Computed values

According to r2SCAN meta-GGA, calcium tantalum oxynitride [Pmc21, #26] (temp. 600 K) has a 50% thermal conductivity accumulation frequency at 100 nm grain size of 82 cm⁻¹ and a 90% thermal conductivity accumulation frequency at 100 nm grain size of 653 cm⁻¹.
At the r2SCAN meta-GGA level, 2H-LiNbS2 [P63/mmc] (at 300 K) shows a 50% thermal conductivity accumulation frequency at 100 nm grain size of 142 cm⁻¹ and a 90% thermal conductivity accumulation frequency at 100 nm grain size of 184 cm⁻¹.
At the r2SCAN+rVV10 level, Ba5In4Te4S7 [Imm2] (at 300 K) shows a 50% thermal conductivity accumulation frequency at 100 nm grain size of 41 cm⁻¹ and a 90% thermal conductivity accumulation frequency at 100 nm grain size of 103 cm⁻¹.
According to r2SCAN+rVV10, AgIn2SbTe2 [Cmc21] (at 300 K) has a 50% thermal conductivity accumulation frequency at 100 nm grain size of 26 cm⁻¹ and a 90% thermal conductivity accumulation frequency at 100 nm grain size of 72 cm⁻¹.
According to r2SCAN+U, AlCrGeO6 [P42nm, #102] (temp. 600 K) has a 50% thermal conductivity accumulation frequency at 100 nm grain size of 131 cm⁻¹ and a 90% thermal conductivity accumulation frequency at 100 nm grain size of 356 cm⁻¹.
According to r2SCAN+U, MgMn2GaO6 [P1, #1] (temp. 600 K) has a 50% thermal conductivity accumulation frequency at 100 nm grain size of 106 cm⁻¹ and a 90% thermal conductivity accumulation frequency at 100 nm grain size of 279 cm⁻¹.
At the r2SCAN meta-GGA level, Gd3CuGeS7 [P63] (at 300 K) shows a 50% thermal conductivity accumulation frequency at 100 nm grain size of 42 cm⁻¹ and a 90% thermal conductivity accumulation frequency at 100 nm grain size of 101 cm⁻¹.
According to r2SCAN meta-GGA, LaCu3S3 [R-3, #148] (temp. 300 K) has a 50% thermal conductivity accumulation frequency at 100 nm grain size of 46 cm⁻¹ and a 90% thermal conductivity accumulation frequency at 100 nm grain size of 82 cm⁻¹.
According to r2SCAN meta-GGA, CrO(SeO4) [P-1, #2] (temp. 600 K) has a 50% thermal conductivity accumulation frequency at 100 nm grain size of 97 cm⁻¹ and a 90% thermal conductivity accumulation frequency at 100 nm grain size of 477 cm⁻¹.
According to r2SCAN meta-GGA, BiB3O6 [Pca21] (at 600 K) has a 50% thermal conductivity accumulation frequency at 100 nm grain size of 184 cm⁻¹ and a 90% thermal conductivity accumulation frequency at 100 nm grain size of 663 cm⁻¹.
According to r2SCAN meta-GGA, Li5NBr2 [Immm, #71] (temp. 300 K) has a 50% thermal conductivity accumulation frequency at 100 nm grain size of 56 cm⁻¹ and a 90% thermal conductivity accumulation frequency at 100 nm grain size of 359 cm⁻¹.
According to r2SCAN+rVV10, gallium(II) sulfide [P-6m2, #187] (temp. 300 K) has a 50% thermal conductivity accumulation frequency at 100 nm grain size of 85 cm⁻¹ and a 90% thermal conductivity accumulation frequency at 100 nm grain size of 145 cm⁻¹.
At the r2SCAN meta-GGA level, Sc3ZrO6 [P21/m, #11] (temp. 300 K) shows a 50% thermal conductivity accumulation frequency at 100 nm grain size of 132 cm⁻¹ and a 90% thermal conductivity accumulation frequency at 100 nm grain size of 282 cm⁻¹.
At the r2SCAN+rVV10 level, CsEr6CI12 [R-3] (at 300 K) shows a 50% thermal conductivity accumulation frequency at 100 nm grain size of 24 cm⁻¹ and a 90% thermal conductivity accumulation frequency at 100 nm grain size of 66 cm⁻¹.
At the r2SCAN+U level, BiCrGeO6 [P42nm, #102] (temp. 600 K) shows a 50% thermal conductivity accumulation frequency at 100 nm grain size of 93 cm⁻¹ and a 90% thermal conductivity accumulation frequency at 100 nm grain size of 237 cm⁻¹.
At the r2SCAN+rVV10 level, Ba6As3O [Cmc21, #36] (temp. 300 K) shows a 50% thermal conductivity accumulation frequency at 100 nm grain size of 26 cm⁻¹ and a 90% thermal conductivity accumulation frequency at 100 nm grain size of 67 cm⁻¹.
According to r2SCAN meta-GGA, RbNd2CuS4 [Cmcm] (at 300 K) has a 50% thermal conductivity accumulation frequency at 100 nm grain size of 51 cm⁻¹ and a 90% thermal conductivity accumulation frequency at 100 nm grain size of 110 cm⁻¹.
According to r2SCAN meta-GGA, cubic perovskite rubidium magnesium fluoride (temp. 300 K) has a 50% thermal conductivity accumulation frequency at 100 nm grain size of 164 cm⁻¹ and a 90% thermal conductivity accumulation frequency at 100 nm grain size of 302 cm⁻¹.
According to r2SCAN+rVV10, SbOSe [C2] (at 300 K) has a 50% thermal conductivity accumulation frequency at 100 nm grain size of 46 cm⁻¹ and a 90% thermal conductivity accumulation frequency at 100 nm grain size of 225 cm⁻¹.
At the r2SCAN+U level, dolomite-type MnSn(BO3)2 (temp. 300 K) shows a 50% thermal conductivity accumulation frequency at 100 nm grain size of 105 cm⁻¹ and a 90% thermal conductivity accumulation frequency at 100 nm grain size of 237 cm⁻¹.
According to r2SCAN meta-GGA, BaMg3(CO3)4 [R32, #155] (temp. 300 K) has a 50% thermal conductivity accumulation frequency at 100 nm grain size of 81 cm⁻¹ and a 90% thermal conductivity accumulation frequency at 100 nm grain size of 228 cm⁻¹.
According to r2SCAN meta-GGA, CaAl2O(BO3)2 [R-3c, #167] (temp. 600 K) has a 50% thermal conductivity accumulation frequency at 100 nm grain size of 127 cm⁻¹ and a 90% thermal conductivity accumulation frequency at 100 nm grain size of 375 cm⁻¹.
According to r2SCAN+rVV10, CsRbSnTeS2 [C2/m, #12] (temp. 300 K) has a 50% thermal conductivity accumulation frequency at 100 nm grain size of 25 cm⁻¹ and a 90% thermal conductivity accumulation frequency at 100 nm grain size of 79 cm⁻¹.
According to r2SCAN+U+rVV10, alpha-cobalt(II) iodide [P-3m1, #164] (temp. 300 K) has a 50% thermal conductivity accumulation frequency at 100 nm grain size of 52 cm⁻¹ and a 90% thermal conductivity accumulation frequency at 100 nm grain size of 88 cm⁻¹.
At the r2SCAN meta-GGA level, Rb4PbO4 [P-1] (at 300 K) shows a 50% thermal conductivity accumulation frequency at 100 nm grain size of 29 cm⁻¹ and a 90% thermal conductivity accumulation frequency at 100 nm grain size of 95 cm⁻¹.
According to r2SCAN meta-GGA, Na2Cu2Si4O11 [P-1] (at 300 K) has a 50% thermal conductivity accumulation frequency at 100 nm grain size of 79 cm⁻¹ and a 90% thermal conductivity accumulation frequency at 100 nm grain size of 326 cm⁻¹.
According to r2SCAN+U, CuCoGaO4 [Imma, #74] (temp. 600 K) has a 50% thermal conductivity accumulation frequency at 100 nm grain size of 95 cm⁻¹ and a 90% thermal conductivity accumulation frequency at 100 nm grain size of 244 cm⁻¹.
According to r2SCAN meta-GGA, Tl2SnO3 [Pnma, #62] (temp. 300 K) has a 50% thermal conductivity accumulation frequency at 100 nm grain size of 88 cm⁻¹ and a 90% thermal conductivity accumulation frequency at 100 nm grain size of 235 cm⁻¹.
At the r2SCAN meta-GGA level, Mn2GeS4 [Pnma, #62] (temp. 600 K) shows a 50% thermal conductivity accumulation frequency at 100 nm grain size of 49 cm⁻¹ and a 90% thermal conductivity accumulation frequency at 100 nm grain size of 114 cm⁻¹.
At the r2SCAN meta-GGA level, Cd2SiO4 [Fddd] (at 300 K) shows a 50% thermal conductivity accumulation frequency at 100 nm grain size of 64 cm⁻¹ and a 90% thermal conductivity accumulation frequency at 100 nm grain size of 228 cm⁻¹.
At the r2SCAN meta-GGA level, ScP5 [P21/m, #11] (temp. 300 K) shows a 50% thermal conductivity accumulation frequency at 100 nm grain size of 108 cm⁻¹ and a 90% thermal conductivity accumulation frequency at 100 nm grain size of 206 cm⁻¹.
At the r2SCAN meta-GGA level, Cs4K2CuSi2O8 [P42/mnm, #136] (temp. 300 K) shows a 50% thermal conductivity accumulation frequency at 100 nm grain size of 39 cm⁻¹ and a 90% thermal conductivity accumulation frequency at 100 nm grain size of 299 cm⁻¹.